r2SCAN+rVV10 gives AsTeCl (P3m1) a vibrational free energy (50 K) of 22 meV/atom, a vibrational free energy (100 K) of 16 meV/atom, a vibrational free energy (200 K) of -9 meV/atom, a vibrational free energy (298 K) of -46 meV/atom, a vibrational free energy (600 K) of -204 meV/atom and a vibrational free energy (1000 K) of -473 meV/atom.
r2SCAN+U gives ZnMnO₂ (I4̄2d) a vibrational free energy (50 K) of 57 meV/atom, a vibrational free energy (100 K) of 55 meV/atom, a vibrational free energy (200 K) of 43 meV/atom, a vibrational free energy (298 K) of 24 meV/atom, a vibrational free energy (600 K) of -74 meV/atom and a vibrational free energy (1000 K) of -260 meV/atom.
r²SCAN predicts that PbZrO₄ (I4₁md) has a vibrational free energy (50 K) of 59 meV/atom, a vibrational free energy (100 K) of 57 meV/atom, a vibrational free energy (200 K) of 46 meV/atom, a vibrational free energy (298 K) of 28 meV/atom, a vibrational free energy (600 K) of -67 meV/atom and a vibrational free energy (1000 K) of -249 meV/atom.
r²SCAN predicts that Ba₃ZnTiWO₉ (P6₃mc) has a vibrational free energy (50 K) of 56 meV/atom, a vibrational free energy (100 K) of 54 meV/atom, a vibrational free energy (200 K) of 41 meV/atom, a vibrational free energy (298 K) of 20 meV/atom, a vibrational free energy (600 K) of -84 meV/atom and a vibrational free energy (1000 K) of -277 meV/atom.
r2SCAN+rVV10 gives SrCaTe₄ (P4/nbm) a vibrational free energy (50 K) of 18 meV/atom, a vibrational free energy (100 K) of 11 meV/atom, a vibrational free energy (200 K) of -19 meV/atom, a vibrational free energy (298 K) of -60 meV/atom, a vibrational free energy (600 K) of -231 meV/atom and a vibrational free energy (1000 K) of -517 meV/atom.
r²SCAN gives α-MgH₂ a vibrational free energy (50 K) of 141 meV/atom, a vibrational free energy (100 K) of 140 meV/atom, a vibrational free energy (200 K) of 136 meV/atom, a vibrational free energy (298 K) of 128 meV/atom, a vibrational free energy (600 K) of 79 meV/atom and a vibrational free energy (1000 K) of -28 meV/atom.
r²SCAN gives hexagonal InN a vibrational free energy (50 K) of 62 meV/atom, a vibrational free energy (100 K) of 59 meV/atom, a vibrational free energy (200 K) of 48 meV/atom, a vibrational free energy (298 K) of 28 meV/atom, a vibrational free energy (600 K) of -68 meV/atom and a vibrational free energy (1000 K) of -250 meV/atom.
r2SCAN+U predicts that CsTiF4 (P4/nmm) has a vibrational free energy (50 K) of 43 meV/atom, a vibrational free energy (100 K) of 39 meV/atom, a vibrational free energy (200 K) of 21 meV/atom, a vibrational free energy (298 K) of -7 meV/atom, a vibrational free energy (600 K) of -131 meV/atom and a vibrational free energy (1000 K) of -354 meV/atom.
r²SCAN gives AuAlS₂ (R3̄m) a vibrational free energy (50 K) of 44 meV/atom, a vibrational free energy (100 K) of 40 meV/atom, a vibrational free energy (200 K) of 24 meV/atom, a vibrational free energy (298 K) of -2 meV/atom, a vibrational free energy (600 K) of -120 meV/atom and a vibrational free energy (1000 K) of -336 meV/atom.
r2SCAN+rVV10 predicts that Sb₂Si₃O₉ (P6₃/m) has a vibrational free energy (50 K) of 87 meV/atom, a vibrational free energy (100 K) of 86 meV/atom, a vibrational free energy (200 K) of 77 meV/atom, a vibrational free energy (298 K) of 62 meV/atom, a vibrational free energy (600 K) of -16 meV/atom and a vibrational free energy (1000 K) of -171 meV/atom.
r²SCAN gives BaTa₂O₆ (Pbam) a vibrational free energy (50 K) of 63 meV/atom, a vibrational free energy (100 K) of 61 meV/atom, a vibrational free energy (200 K) of 50 meV/atom, a vibrational free energy (298 K) of 31 meV/atom, a vibrational free energy (600 K) of -65 meV/atom and a vibrational free energy (1000 K) of -246 meV/atom.
r2SCAN+rVV10 gives minyulite (KAl₂(PO₄)₂(OH)·4H₂O) a vibrational free energy (50 K) of 166 meV/atom, a vibrational free energy (100 K) of 165 meV/atom, a vibrational free energy (200 K) of 160 meV/atom, a vibrational free energy (298 K) of 150 meV/atom, a vibrational free energy (600 K) of 94 meV/atom and a vibrational free energy (1000 K) of -24 meV/atom.
r²SCAN gives Sc₃GeS₂ (Immm) a vibrational free energy (50 K) of 40 meV/atom, a vibrational free energy (100 K) of 38 meV/atom, a vibrational free energy (200 K) of 25 meV/atom, a vibrational free energy (298 K) of 2 meV/atom, a vibrational free energy (600 K) of -110 meV/atom and a vibrational free energy (1000 K) of -317 meV/atom.
r²SCAN gives RbK₂Zn₂F₇ (I4/mmm) a vibrational free energy (50 K) of 38 meV/atom, a vibrational free energy (100 K) of 35 meV/atom, a vibrational free energy (200 K) of 19 meV/atom, a vibrational free energy (298 K) of -7 meV/atom, a vibrational free energy (600 K) of -128 meV/atom and a vibrational free energy (1000 K) of -348 meV/atom.
r²SCAN gives PrVO₄ (I4₁/amd) a vibrational free energy (50 K) of 70 meV/atom, a vibrational free energy (100 K) of 68 meV/atom, a vibrational free energy (200 K) of 58 meV/atom, a vibrational free energy (298 K) of 41 meV/atom, a vibrational free energy (600 K) of -48 meV/atom and a vibrational free energy (1000 K) of -221 meV/atom.
r2SCAN+rVV10 predicts that C₁₂H₁₆AgBF₄N₄O₂ (P4̄) has a vibrational free energy (50 K) of 196 meV/atom, a vibrational free energy (100 K) of 194 meV/atom, a vibrational free energy (200 K) of 186 meV/atom, a vibrational free energy (298 K) of 173 meV/atom, a vibrational free energy (600 K) of 114 meV/atom and a vibrational free energy (1000 K) of -3 meV/atom.